Simulation summary

Q: What does r2SCAN give for the complex formed by a substitutional Re impurity at the Mo site and a substitutional Cl impurity at the S site in 2H-MoS2 in P6_3/mmc, no. 194 (2H polytype, at the measured lattice, charge 0)?
A: The Bader charge of S (mean over 2 atoms 4.5 Å from the defect's centre) is -0.61 e.